Computed values

1. e + HfCl2Br → Br + HfCl2+ + 2e (dissociative ionization, gas phase): PBE0-D3(BJ)//ωB97X-D3(BJ) (remark: not checked against measurements) thermodynamic threshold energy at 0 K 11.97 eV
2. one Pd atom on free-standing monolayer 1T-SnS2 with two S vacancies, one in each face and as close as they can be: RPBE on r²SCAN+rVV10 geometries (remark: the same calculation in r2SCAN+rVV10 missed its lab check) binding strength at the deepest site, measured from the isolated atom (positive if bound) 3.32 eV, penetration transition-state energy vs. free atom -1.93 eV, ΔE at the most stable site, relative to an adatom on the defect-free sheet -0.94 eV, transition-state energy for passing through the sheet, relative to an adatom on the pristine sheet 0.45 eV
3. the product complex of the gas-phase ligand exchange AlCl3 + Zn(C2H5)2 → Al(C2H5)Cl2 + Zn(C2H5)Cl, singlet: PBE0-D3(BJ)//ωB97X-D3(BJ) (remark: not checked against measurements) enthalpy relative to the separated reactants at 298 K -142.5 kJ/mol
4. a-SiO2 with 4.1 surface OH sites per nm², etch step (*O)2Si(OH)2 + H2O(g) + NH3(g) → (*O)Si(OH)3 + *OH + NH3(g) (H2O breaking the Si-O back bond, with NH3 as the proton's relay; once the site has reacted with 1 H2O), reacting Si initially has O nearest neighbors at 1.61, 1.63, 1.63 and 1.63 Å and loses its bond to the one at 1.63 Å, 1.45 nm² cell: HSE06-D3(BJ)//r²SCAN+rVV10 with a ωB97M-V cluster correction (remark: r2SCAN+rVV10 missed its lab check on barriers; a higher saddle may lie on the way; one patch of a glass that a learned potential made; one site of one small amorphous model; the surface is metastable, as it has a lower form) activation energy from the adsorbed state 1.20 eV, ΔETS vs. isolated reactants -0.33 eV, activation energy Ea of the reverse reaction from an intermediate 0.51 eV, overall reaction barrier, taken as the greatest climb from any state to a later one on the energy profile including desorption 1.36 eV
5. low-density amorphous InGaZnO4 (4.75 g/cm³), O atom (of those within 4 Å) whose 1s level changes most at interstitial H (charge -1): LAK ΔSCF on r²SCAN geometries (remark: not checked against measurements; a learned potential made the glass; without the cell's charged background, about 0.2 eV higher per unit of positive charge; some sites aren't minima in HSE06; some sites include a lasting rearrangement of the glass; most sites probably have a lower form) avg. ΔBE(O 1s) (3 sites bonded to 2 In + 1 Ga + 1 Zn, vs. mean O BE of the defect-free film) 0.00 eV, ΔEB(O 1s) averaged over the 4 sites with a first coordination shell of 2 In and 1 Zn, measured from the mean O value in the film without defects -0.79 eV, avg. ΔBE(O 1s) (7 sites bonded to 1 In + 1 Ga + 1 Zn, vs. mean O BE of the defect-free film) -0.71 eV
6. the gas-phase dissociative ionization e⁻ + GeH2Me2 → GeH2Me + CH3⁺ + 2 e⁻: PBE0-D3(BJ)//ωB97X-D3(BJ) (remark: not checked against measurements) thermodynamic threshold energy at 0 K 13.27 eV
7. bare CoSi2(111), ending in a Si-Co-Si trilayer, surface Si atom (bonded to 3 Co and 3 Si, and to S of the adsorbate; level with the adsorbate-free surface's top heavy atom) beside reacted H2S (split into SH (on Co and Si) and H (on Co)), coverage 0.91 per nm²: PBEsol ΔSCF on r²SCAN+rVV10 geometries (remark: its lab check passed, but had no case like this; other products may be lower) Si 2p3/2 core-level binding energy (CLBE, Fermi-level reference, aligned to one measured peak) 99.57 eV, Si 2p3/2 binding energy shift relative to the substrate peak 0.00 eV
8. Ga–P bond cleavage in Ga(OH)2(H2O)-PH2 (a cluster model of GaP) by HF2⁻ in aqueous solution, 3 additional explicit waters, etchant concentration 1 mol/L, via initial coordination of the entering group to the metal: ωB97M-V/SMD//B3LYP-D4 (remark: this method missed its lab check; the metal has fewer neighbors than in many solids, so may react far more easily than its film; the metal may hold too few waters; ωB97M-V's barriers on metals are below measured ones) Gibbs free energy of activation ΔG‡ at 25 °C for the greatest climb from the reactants or any previously reached minimum (whether or not on the path) 79.6 kJ/mol, per-bond log10 TST rate (rate in s⁻¹) for 1 M etchant at T = 25 °C -1.1
9. one Ir atom on free-standing graphene with a divacancy whose 4 rim atoms each carry one H: HSE06+rVV10 on r²SCAN+rVV10 geometries (remark: the same calculation in r2SCAN+rVV10 missed its lab check; a lower state that displaces an atom of the sheet isn't counted) binding strength at the deepest site, measured from the isolated atom (positive if bound) 3.74 eV, ΔE at the most stable site, relative to an adatom on the defect-free sheet -2.56 eV
10. O vacancy decorated with 2 F atoms near the amorphous Al2O3/amorphous InGaZn4O7 interface, within non-crystalline InGaZn4O7, 0.2 Å from interface no. 2: DFT-HSE06 (remark: one site in one model; a lower structure may be missing; not checked against measurements) E_reaction (passivation, F2 reservoir) at EF = E_midgap of amorphous InGaZn4O7, negative for exothermic -5.97 eV, reaction energy of defect + 2 HF → passivated defect + H2 (negative if exothermic), Fermi level at mid-gap of amorphous InGaZn4O7 -0.16 eV
11. amorphous In-Zn oxide (In:Zn = 1:2), In atom (bonded to 5 O; 2.98 Å from the defect) at interstitial H (charge -1; as a hydroxyl; nearest metals Zn at 2.5 Å, Zn at 2.5 Å, Zn at 2.6 Å, Zn at 2.6 Å and In at 2.7 Å): HSE06 on r²SCAN geometries (remark: such values missed their lab check, which had only other elements; a learned potential made the glass; it may ionize in a larger cell; metals trap two of the electrons, and in HSE06 such forms are almost never as stable as charge +1; the sign means little, as η is near 1) ¹¹⁵In quadrupolar coupling constant C_Q -205 MHz
12. wurtzite Al0.67Sc0.33N doped with 2.08% Lu on the cation sites, stress-free, Al31Sc16LuN48 SQS supercell, one configuration: DFT-HSE06 κ⊥ (static, perpendicular to c, fixed strain) 9.31, low-frequency dielectric constant for E ∥ c, clamped cell 12.87
13. metathesis reaction SiH3N(CH3)2 + SiH2Cl2 → SiH3Cl + SiH2ClN(CH3)2 in the gas phase: CCSD(T)//ωB97X-D3(BJ) (remark: not checked against measurements) enthalpy of the singlet transition state relative to the separated reactants at 298 K 39.2 kJ/mol
14. Y-substituted polar orthorhombic Hf0.5Zr0.5O2 with Y on 6.25% of cation sites and 1.56% of the O sites vacant to compensate it, fully relaxed (zero stress), one Hf15Zr15Y2O63 SQS realization, single ferroelectric domain, Voigt axes 1 ∥ long lattice vector and 3 ∥ P counted from fluorite: DFT-PBEsol (remark: not checked against measurements) piezoelectric tensor element e33 -1.32 C m⁻², piezoelectric tensor element e31 -1.22 C m⁻², piezoelectric tensor element e32 -1.48 C m⁻², piezoelectric tensor element e15 -0.19 C m⁻², piezoelectric tensor element e24 0.69 C m⁻²
15. Mg_Al–Hf_Al complex at a (10-10)-oriented 180° domain wall in wurtzite-phase AlN, zigzag-type IDB*, q = 0, defect coordinates (0.333, 0.667, 0) and (-0.333, 0.333, -0.5) referred to the non-polar parent structure, defect coverage of one per 93 Å² of wall, planar wall displacement: LDA on r²SCAN+rVV10 geometries (remark: not checked against measurements) ΔE_barrier for the DW to pass the defect, overall, easier direction 3.027 eV, ΔE_barrier for the DW to pass the defect, overall, harder direction 3.121 eV, pristine-wall migration barrier for the same area of wall 2.976 eV
16. gaseous CH3CHCHC(CH3)O, p = 10 Pa, p(N2) = 100 Pa: unimolecular rate theory on CCSD(T)//PBE0-D3(BJ) (remark: the same calculation in ωB97M-V missed its lab check on main-group rates; faster routes may be missing) log10 of the upper limit to the total single-step unimolecular decomposition rate in s⁻¹ at 100 °C -30.8, log10 of the upper limit to the total single-step unimolecular decomposition rate in s⁻¹ at 200 °C -20.3, log10 of the upper limit to the total single-step unimolecular decomposition rate in s⁻¹ at 300 °C -13.4, log10 of the upper limit to the total single-step unimolecular decomposition rate in s⁻¹ at 400 °C -8.5, lower bound on the temperature at which the total one-step unimolecular decomposition rate reaches 0.01 s⁻¹ 605 °C
17. tetragonal lanthanum disilicide (LaSi2) [I41/amd], vacant La site: LAK + defect scattering theory (remark: not checked against measurements) average residual resistivity per at.% over crystal directions, dilute limit 12.0 μΩ cm per at.%
18. orthorhombic Pca2₁ HfO2, film orientation (011), biaxial strain +1%, switching mode uniform, path via Pbcm with O through the cation planes: r²SCAN+rVV10 saddle-point volume per cation site 32.54 Å³, theoretical E_gap (at the transition state) 4.94 eV
19. ZrBi2 [Pnnm], r2SCAN structure, axes c < a < b: r²SCAN + Boltzmann transport with a constant mean free path (remark: this method missed its lab check; without dispersion, so weakly bound layers or chains may lie too far apart; the mean Hall coefficient's sign depends on the scattering that is assumed; the bands' parts of the mean Hall coefficient nearly cancel, so unequal scattering could change even its sign; so anisotropic that a polycrystal's value can lie far from the mean) ordinary Hall coefficient R0 at 295 K in a weak field parallel to a (negative for electron-like carriers) 40.5 ×10⁻¹⁰ m³/C, ordinary low-field Hall coefficient RH for B ∥ b at 295 K (negative for electrons) 7.49 ×10⁻¹⁰ m³/C, 295 K low-field ordinary Hall coefficient (B along c, electrons negative, holes positive) -10.2 ×10⁻¹⁰ m³/C, orientationally averaged weak-field ordinary Hall coefficient at 295 K 12.6 ×10⁻¹⁰ m³/C
20. cyclo[CH2CH2CHCHCH] adsorbed on Si-terminated C49-TiSi2(021) (axes a < c < b): optB88-vdW//rev-vdW-DF2 (remark: the same calculation in rev-vdW-DF2 missed its lab check) reaction energy of formation from gaseous CH4 and gaseous H2 4.30 eV
21. IrAl [Pm-3m], free-standing 1.06 nm thick (110) film, 5 atomic layers, 300 K, current along [1-10]: DFT-r2SCAN (remark: not checked against measurements) ballistic conductance per width G/W at -0.2 eV relative to the Fermi level 7.21 G₀/nm, ballistic conductance per width G/W at -0.1 eV relative to the Fermi level 7.12 G₀/nm, ballistic conductance per width G/W at +0.1 eV relative to the Fermi level 6.90 G₀/nm, ballistic conductance per width G/W at +0.2 eV relative to the Fermi level 6.18 G₀/nm
22. isolated slab with 3 metal-atom layers built from bulk P21/c Hf0.5Zr0.5O2 in the (111) orientation, Hf/Zr alternating plane by plane, after adsorption of 4 H2O per side per 49 Å² cell: r²SCAN+rVV10 (remark: the same calculation in HSE06 missed its lab check; sensitive to the arrangement of H; the k-mesh can miss a band edge) bulk-referenced IP of the surface with the higher vacuum energy 6.39 eV, bulk-based ionization potential (IP) of the surface with lower E_vac 6.28 eV
23. CH3COOH(ads) on clean Pd(111), molecularly adsorbed at 0.95 per nm²: r²SCAN+rVV10 adsorbate net charge from Bader analysis 0.02 e, change in work function on adsorption (ΔΦ) -0.93 eV
24. Se interstitial inside the layer of free-standing monolayer 1T-PtSe2: rev-vdW-DF2 (remark: depends on the cell's size; the same atoms are lower as another defect; not checked against measurements) E_f(q = 0), referenced to bulk Se 2.39 eV, defect formation energy in the neutral charge state, Pt-rich limit 2.83 eV, defect formation energy in the neutral charge state, Se-rich limit 2.39 eV
25. XeF2/chlorinated rutile-TiO2(110) (Cl_t 2.6 nm⁻², Cl_br 2.6 nm⁻²), coverage 0.87 per nm², reacted: split into Xe (unbound) and 2 × F (on Ti), 2 Xe-F bonds opened: ωB97M-V//r²SCAN+rVV10 (remark: not checked against measurements; depends on the slab's thickness; other products may be lower) ΔE_ads, reactive, from the gas phase (exothermic < 0) -4.23 eV
26. Mo(110), with half a layer of O in threefold hollows (2×1), C atom (in C3H7Cl2Si; bonded to 2 H and 2 C) of reacted Si(nPr)Cl3 (split into C3H7Cl2Si (on O) and Cl (on Mo)), coverage 0.89 per nm²: PBEsol ΔSCF on r²SCAN+rVV10 geometries (remark: not checked against measurements; other products may be lower) core-level C 1s binding-energy shift (relative to C bonded to 2 H and 2 C in gaseous Si(nPr)Cl3, after adding the adsorbate-free surface's work function) -1.29 eV
27. Hf0.5Zr0.5O2:Mn (3.12 cat%) in the monoclinic P21/c phase with compensating V_O on 1.56% of sites, stress-free, Zr16Hf15MnO63 SQS supercell, one configuration: DFT-r2SCAN (remark: not checked against measurements) one third of the trace of the optical dielectric tensor 4.68
28. near-interface O vacancy in SiO2/4H-SiC(1-100), 2-coordinated site (all Si) in amorphous SiO2, 5.5 Å away from interface 2: DFT-HSE06 (remark: one site in one model; one charge is only metastable; this method missed its lab check; includes rebonding) configuration coordinate displacement ΔQ for the +1/0 transition 9.1 amu^½ Å
29. amorphous mixed oxide of indium, gallium and zinc in the atomic proportions 2:2:1, O atom (of a hydroxyl; neighbours Ga at 2.01 Å (which has 5 O), In at 2.21 Å (7 O), In at 2.46 Å (6 O); H at 0.971 Å; 0.97 Å from the defect) at interstitial H (charge -1; as a hydroxyl; nearest metals Ga at 2.7 Å, Zn at 2.7 Å, In at 2.9 Å, In at 2.9 Å and In at 3.1 Å): LAK on r²SCAN geometries (remark: such values missed their lab check; a learned potential made the glass; metals trap two of the electrons, and in HSE06 such forms are almost never as stable as charge +1) NQCC C_Q for ¹⁷O -7.08 MHz, electric-field-gradient (EFG) asymmetry η 0.50
30. gas-phase dissociation SeH(iPr) → SeH + iPr: ωB97M-V//ωB97X-D3(BJ) (remark: not checked against measurements) bond dissociation energy at 0 K 2.52 eV
31. α-germanium, As-As pair (As(Ge)–As(Ge)), at the measured lattice, charge 0, atom: As with 3 Ge at 2.47 Å, part of the defect: DFT-r2SCAN ground-state Bader charge of As -0.33 e
32. Si-Si bond oxidation by peracetic acid in water (Si cluster model Si(SiH3)(OH)2-SiH3), 3 additional explicit water molecules, 1 M etchant, stepwise oxidation: B3LYP-D4/C-PCM (remark: this method missed its lab check) ΔG(lower → upper point) at T = 25 °C using the barrier-determining pair from ωB97M-V 57.7 kJ/mol